First-principles data

formula; symmetry; case; functional; remark; E_pl of the lowest plasmon mode (best-conducting or average polarization) [eV]
Au₂Ba₃Ca₂Te₂; R-3m, No. 166; -; r²SCAN+rVV10, for the best-conducting or the mean polarisation; -; 2.23
Y2MgGa2; P4/mbm; -; r²SCAN, for the best-conducting or the mean polarisation; -; 13.33
LiSn; Pm-3m, No. 221; -; r²SCAN+rVV10, for the best-conducting or the mean polarisation; -; 13.82
Na5CN2; R-3m; -; r²SCAN, for the best-conducting or the mean polarisation; -; 3.69
BaIn₂Mg₂; I4/mmm, No. 139; -; r²SCAN+rVV10, for the best-conducting or the mean polarisation; above a zero of ε1 at 1.39 eV that is too damped to count; 10.32
NaAuSn; Pnma; -; r²SCAN, for the best-conducting or the mean polarisation; -; 10.83
K2Ag3BH4; P-3; -; r²SCAN+rVV10, for the best-conducting or the mean polarisation; -; 3.00
KBa2Au3; P-3m1; wavelength: 633, thickness: 10; PBE, for the best-conducting or the mean polarisation; -; 8.65